Crystal & Space group & Theory & Remark & Hill shear modulus [GPa] & VRH-averaged elastic modulus E [GPa] & Elastic stiffness constant C$_{11}$ [GPa] & Elastic stiffness constant C$_{12}$ [GPa] & Elastic stiffness constant C$_{13}$ [GPa] & Elastic stiffness constant C$_{33}$ [GPa] \\
\hline
Mn$_{3}$HgS$_{2}$Se$_{2}$ & R3m & SevenNet-0 (machine-learned potential) & not the ground state & 12.54 & 34.84 & 71.49 & 43.63 & 40.03 & 79.96 \\